Crystal & Symmetry & System & Theory & Remark & Result \\
\hline
D022 niobium trialuminide & - & - & LDA & - & N(E) within ~0.2 eV of E$_F$ 0.160 states/eV per atom; average Fermi velocity 2.960 10⁵ m/s \\
CsRbTeF$_4$Br$_2$ & I$\bar{4}$m2 & - & HSE06 & doubtful & harmonic mean of the directional hole effective masses 0.894 m_e \\
Ca$_4$BiTeSBr & I$\bar{4}$m2 & - & revM06 & doubtful: it includes the strain energy of another functional's geometry & enthalpy of mixing ΔH$_{mix}$ from the I4/mmm end members Ca$_4$BiTe$_2$Br and Ca$_4$BiS$_2$Br 3.035 meV per atom \\
TiTaWAl & F$\bar{4}$3m & - & LDA & - & bulk modulus B 200 GPa \\
Ti$_3$Ru$_2$Au & P4/mmm & - & PBEsol & - & average volume per atom 15.0 Å³/atom \\
ordered SnS$_{0.4}$Se$_{0.4}$Te$_{0.2}$ & R3m & - & PBEsol & - & formation energy from the elements -0.42 eV per atom \\
V$_3$Cu$_4$ & P6/mmm & - & PBEsol & - & average volume per atom 12.4 Å³/atom \\
Ta2V4CN2 & C2 & - & HSE06 & doubtful: it includes the strain energy of another functional's geometry & formation energy from the elements -0.90 eV per atom \\
NiAs-type BaO & P63/mmc & started as P63/mmc & PBEsol & - & average volume per atom 19.9 Å³/atom \\
ordered CuBr$_{0.5}$I$_{0.5}$ & P4$_2$cm & - & MACE-MPA-0+D3(BJ) (machine-learned potential) & - & formation energy from the elements -0.27 eV per atom \\
SrInAs & P3m1 & - & PBEsol & - & harmonic mean of the directional hole effective masses 0.273 m_e; VRH shear modulus G 21.92 GPa; Young's modulus (Voigt–Reuss–Hill average) 55.35 GPa; C11 76.26 GPa; C12 23.18 GPa \\
InGa2Al2Sb5 & Cm & - & PBEsol & - & bulk modulus B 50 GPa \\